First-principles data

Mg3ZrAu2 (Pmc2_1, no. 26) | r²SCAN | width of hyperbolic range 0.00 eV | mean interband ε2 from 800 to 2500 nm 53
Ca3LaZn8 (R3m) | r²SCAN | width of hyperbolic range 0.00 eV | mean interband ε2 from 800 to 2500 nm 52